First-principles data

Task: estimate the ωB97X-D3(BJ) result for the transition state of the gas-phase reaction HfI4 + Si(NH2)4 → Hf(NH2)I3 + SiI(NH2)3 (singlet path; second reactant: a molecular model of an amino group; surface modeled: silicon nitride) (remark: another of the model's groups binds in the highest saddle, which may lie too low).
Answer: incipient Si–I bond distance 3.62 Å and Mayer bond order of the forming Si-I bond 0.11

Q: What does HSE06 ΔSCF on r2SCAN+rVV10 geometries give for a surface F atom (bonded to Si, and to Hf of the adsorbate; 0.5 Å below the adsorbate-free surface's top heavy atom) beside intact adsorbed HfCl4 on F/a-SiO₂ at 4.1 F atoms nm⁻² (adsorbed at an areal density of 0.69/nm²) (remark: its lab check passed, but had no case like this; one small patch, and a learned potential made the glass; the surface is metastable, as it has a lower form)?
A: The F 1s binding energy (referenced to the vacuum level of the adsorbate-free surface, calibrated to one measured line) is 693.74 eV.

Q: What does transition-state theory on rev-vdW-DF2//r2SCAN+rVV10 give for the reaction O-H* + Hf(NEtMe)4 → O-Hf(NEtMe)3* + HNEtMe (Hf(NEtMe)4 = tetrakis(ethylmethylamido)hafnium) at a full inhibitor layer of acetic acid (bound by AcOH + OH* → C2H3O2* + H2O; 6.7 per nm²), less one molecule per cell, on non-crystalline HfO₂ with 6.7 surface OH groups per square nanometer (cell footprint 1.19 nm², gas pressure set to 10 Pa) (remark: not checked against measurements; a surface atom is drawn up, over an unknown barrier; crowded by its periodic images; from a constrained structure, not a true saddle; one patch of a glass that a learned potential made; the separated products may be too high; the true top may be higher; with estimated vibrations)?
A: The log10 of net reaction events per site per second at 150 °C, disregarding competing reactions is -10.7, the log10 of net reaction events per site per second at 250 °C, disregarding competing reactions is -10.1 and the log10 of net reaction events per site per second at 350 °C, disregarding competing reactions is -9.6.

Task: estimate the rev-vdW-DF2 result for SiBr₃CH₃ on the Si-terminated (110) surface of Mo₃Si (remark: this method missed its lab check; an adsorbed state has a lower form, perhaps behind a barrier).
Answer: adsorption energy, with more negative values meaning stronger binding -0.65 eV and formation energy referenced to gas-phase CH₄, SiH₄, HBr and H₂ -2.90 eV

Q: What does r2SCAN on r2SCAN+rVV10 geometries give for the reaction Si-C + HCl → Si-Cl + H-C of one molecule with one Si-C bond in amorphous SiCN:H with a hydrogen content of 39 at.% (simulation cell Si₃₆N₂₂C₂₈H₅₄) (for a representative 1.91 Å bond between the Si under attack (bound to 1 N, 3 C) and the leaving-group C (bound to 4 Si, at 99°, 102° and 108° to the bond)) (remark: the same calculation in r2SCAN+rVV10 missed its lab check on reaction energies; the glass is a bond-switching model; the molecule splits at another bond first)?
A: The energy of reaction from the separated gas molecule and glass, negative when energetically favored is 0.58 eV.

Q: What does RPBE + transition-state theory with r2SCAN vibrations give for a Ti vacancy (V_Ti) in titanium silicide (TiSi₂) (Fddd) (axes labelled so that c > b > a) (remark: the same calculation in r2SCAN missed its lab check on diffusion in compounds)?
A: The log₁₀ of the defect's own diffusivity parallel to a (cm²/s, not multiplied by defect concentration) at 300 °C is -32.0.

Task: estimate the PBEsol on HSE06 geometries result for the model's 3 O atoms bonded to two Si and one Hf in the amorphous SiO2 in a stack of HfO₂ on SiO₂ (both amorphous, model 2) (remark: atoms' shifts narrowly missed their lab check; one small model of the interface; includes this model's interface dipole).
Answer: average initial-state binding-energy shift ΔEB of the O 1s level from its mean in the interior of the amorphous HfO₂ 1.00 eV, min ΔEB(O 1s, initial state) relative to the amorphous HfO₂ interior mean 0.62 eV and maximum initial-state O 1s XPS chemical shift, measured from the mean peak position inside the amorphous HfO₂ 1.23 eV

Task: estimate the rev-vdW-DF2 result for the dissociation of adsorbed BN into adsorbed B and N on Mo(321) (remark: this method missed its lab check).
Answer: ETS − EIS, with the adsorbed reactant as initial state 1.52 eV

Q: What does r2SCAN+rVV10//rev-vdW-DF2 give for cyclo[C(CC)CCC(CH₂)CHCH](ads) + O(ads) → cyclo[C(CC)CCC(CH)CHCH](ads) + OH(ads) on Ru(101̄5) (remark: not checked against measurements)?
A: The ΔE_rxn (species adsorbed separately) is 0.66 eV.

Q: What does binary-encounter-Bethe (BEB) theory on Hartree-Fock orbitals with an ωB97M-V threshold give for gaseous TeMe(CF3) (name: methyl(trifluoromethyl)tellurium) (remark: not checked against measurements)?
A: The electron-impact ionisation rate coefficient for Maxwellian electrons at kT = 2 eV is 4.6e-16 m³/s, the electron-impact ionisation rate coefficient for Maxwellian electrons at kT = 3 eV is 2.9e-15 m³/s, the electron-impact ionisation rate coefficient for Maxwellian electrons at kT = 5 eV is 1.6e-14 m³/s and the electron-impact ionisation rate coefficient for Maxwellian electrons at kT = 10 eV is 7.6e-14 m³/s.

Q: What does HSE06 hybrid DFT give for an adatom of Au on free-standing monolayer MoS2 (2H) under 2% biaxial tension (remark: such sites, shapes and spins missed their lab check)?
A: The Δz of Au above the outermost atomic plane (q = 0) is 2.36 Å, the Bader net charge on gold in charge state 0 is -0.04 e, the total spin magnetization for charge state -1 is 0.0 μ_B, the shortest Au–S bond length, charge state -1 is 2.78 Å, the Δz of Au above the outermost atomic plane (q = -1) is 2.13 Å and the Bader net charge on gold in charge state -1 is -0.25 e.

Q: What does LAK on r2SCAN geometries give for a Zn atom (bonded to 5 O at 1.91 to 2.37 Å) in amorphous oxide with a metal composition of In:Ga:Zn = 3:1:1 (pristine, quenched model 3) (remark: such values missed their lab check; a learned potential made the glass)?
A: The ⁶⁷Zn quadrupole coupling C_Q (eQV_zz/h) is 44.5 MHz.

Task: estimate the DFT (PBEsol) result for Si_Hf in the TaN(001)–m-HfO₂(001)–TaN(001) capacitor stack (interface #1, 2.5 Å from the electrode's outermost atomic layer, first shell of 1 N and 6 O, 7.5×10¹³/cm²) (remark: one site in one model; includes a wider rearrangement of the stack; not checked against measurements).
Answer: E_form at the electrode EF (vs. Si and hcp Hf) 3.29 eV

Task: estimate the B2GP-PLYP-D3(BJ)//ωB97X-D3(BJ) result for the gas-phase dissociation iPr → C3H6 + H (parent molecule: isopropyl radical) (remark: not checked against measurements).
Answer: bond dissociation energy at 0 K 1.52 eV

Task: estimate the transition-state theory on HSE06-D3(BJ)//r2SCAN+rVV10 result for the reaction O-H* + ZrCp(NMe2)3 → O-Zr(C5H5)(NMe2)2* + HNMe2 (first ligand exchange) on hydroxylated monoclinic ZrO₂(001) with 7.5 bridging OH/nm² (1.07 nm² slab cell) (remark: r2SCAN+rVV10 missed its lab check on barriers).
Answer: base-10 logarithm of the rate constant (s⁻¹) at 100 °C, with the adsorbed state as the initial state 11.8, base-10 logarithm of the rate constant (s⁻¹) at 200 °C, with the adsorbed state as the initial state 12.0, base-10 logarithm of the rate constant (s⁻¹) at 300 °C, with the adsorbed state as the initial state 12.1 and base-10 logarithm of the rate constant (s⁻¹) at 400 °C, with the adsorbed state as the initial state 12.2

Q: What does BEEF-vdW on rescaled rev-vdW-DF2 geometries give for Si in place of one N atom in the top plane of the N-terminated ε-TaN(10-11) surface (Si relaxes off the site) (remark: the same calculation in rev-vdW-DF2 missed its lab check on pure metals; metastable, as the impurity lies lower away from the site)?
A: The substitution energy (Si taken from solid Si, N returned to gaseous NH3 minus 3/2 H2) is 1.71 eV and the segregation energy E_seg with respect to the same type of site at a depth of 4.8 Å (negative if this site is favoured) is -3.60 eV.